{"formula": "LaTiNi2", "sg": "Amm2", "xc": "HSE06", "remark": "doubtful: the average over energy may be far from the value at the Fermi level itself, and can even change the other way", "density of states within about 0.2 eV of the Fermi level [states/eV per atom]": 0.699}
{"formula": "CuMgO2", "sg": "Cmme, No. 67", "case": "uniaxial strain ε = -1.5% along [010]", "xc": "HSE06", "density of states within about 0.2 eV of the Fermi level [states/eV per atom]": 0.132, "energy relative to the unstrained cell [meV/atom]": 1.774, "uniaxial stress, positive in tension [GPa]": -4.278}
{"formula": "Au5Pt3", "sg": "R-3m, No. 166", "xc": "LAK", "remark": "doubtful", "density of states within about 0.2 eV of the Fermi level [states/eV per atom]": 0.415}
{"formula": "Co2W", "sg": "Immm, No. 71", "xc": "PBEsol", "density of states within about 0.2 eV of the Fermi level [states/eV per atom]": 1.287, "mean Fermi velocity [10⁵ m/s]": 2.548, "spin polarisation near the Fermi level [%]": -28.61, "largest spin moment on one atom [μB]": 0.458}
{"formula": "TaMgN2", "sg": "R-3m, No. 166", "xc": "HSEsol+SOC", "density of states within about 0.2 eV of the Fermi level [states/eV per atom]": 0.218, "mean Fermi velocity [10⁵ m/s]": 7.815}
{"formula": "Ag4Ru", "sg": "R-3m, No. 166", "case": "lattice parameters set to RuPt4 values", "xc": "PBEsol", "density of states within about 0.2 eV of the Fermi level [states/eV per atom]": 0.675, "spin polarisation near the Fermi level [%]": 4.10}
{"formula": "Zr3Ag2PdAl3", "sg": "P-62m", "case": "on the lattice of Zr3Rh2PdAl3", "xc": "r2SCAN", "density of states within about 0.2 eV of the Fermi level [states/eV per atom]": 0.432}
{"formula": "Al3PtRu2", "sg": "P4/mmm, No. 123", "xc": "rSCAN", "density of states within about 0.2 eV of the Fermi level [states/eV per atom]": 0.403}
{"formula": "YCuBC", "sg": "P4/nmm", "xc": "vdW-DF-cx", "density of states within about 0.2 eV of the Fermi level [states/eV per atom]": 0.269}
{"formula": "Ni4Mn3Co", "sg": "P4/mmm, No. 123", "case": "uniaxial strain ε = +1.6% along [110]", "xc": "BLYP", "remark": "not the ground state", "density of states within about 0.2 eV of the Fermi level [states/eV per atom]": 1.328, "spin polarisation near the Fermi level [%]": 12.13, "largest spin moment on one atom [μB]": 1.704}
{"formula": "CaRuNiO6", "sg": "P312", "case": "on the lattice of BaRuNiO6", "xc": "r2SCAN", "density of states within about 0.2 eV of the Fermi level [states/eV per atom]": 0.379, "spin polarisation near the Fermi level [%]": 100, "largest spin moment on one atom [μB]": 1.183}
{"formula": "Mn2N", "sg": "P6_3/mmc, No. 194", "case": "P = 6 GPa", "xc": "WC", "density of states within about 0.2 eV of the Fermi level [states/eV per atom]": 0.830}